DFT results

HSE06 on r2SCAN geometries gives a Zn atom (bonded to 4 O at 1.96 to 2.06 Å) in amorphous In-Zn oxide (In:Zn = 1:5) (defect-free, quenched sample 6) (remark: such values missed their lab check; a learned potential made the glass) a C_Q(⁶⁷Zn) of 20.2 MHz.